Compound	System	Functional	Remark	lg(k_des/s⁻¹), molecular desorption, T = 150 °C
O-precovered Mo(110) (θ = 0.5 ML, threefold hollows, 2×1 structure)	tetrakis(dimethylamido)hafnium adsorbed on a full inhibitor layer of (dimethylamino)trimethylsilane (bound by SiMe3(NMe2) → SiC3H9* + C2H6N*; 1.1 per nm²), 1.82 nm² surface unit cell	transition-state theory on rev-vdW-DF2//r2SCAN+rVV10	not checked against measurements; it binds more strongly between the inhibitors; rates may be too high at low temperature; with estimated vibrations	11.7
bare Cu(111) surface	(cyclopentadienyl)trimethoxohafnium adsorbed on a full inhibitor layer of acetic acid (bound by AcOH → C2H3O2* + ½ H2; 6.7 per nm²), 1.48 nm² surface unit cell	transition-state theory on optB88-vdW//r2SCAN+rVV10	not checked against measurements; with estimated vibrations	12.3
hydroxylated hexagonal La2O3(0001), with 10.0 OH per nm²	HfCl4 adsorbed on a full inhibitor layer of butanethiol (bound by BuSH + OH* → C4H9S* + H2O; 5.8 per nm²), 1.20 nm² cell	transition-state theory on HSE06-D3(BJ)//r2SCAN+rVV10	not checked against measurements; the slab has a lower form; the surface has many forms, and lower ones may exist; with estimated vibrations	12.8
amorphous HfO₂ with 6.7 OH per 100 Å² of surface	tetrakis(dimethylamido)hafnium adsorbed on a full inhibitor layer of p-toluidine (bound by toluidine + OH* → C7H8N* + H2O; 4.2 per nm²), 1.19 nm² surface unit cell	transition-state theory on HSE06-D3(BJ)//r2SCAN+rVV10	not checked against measurements; one patch of a glass that a learned potential made; with estimated vibrations	11.9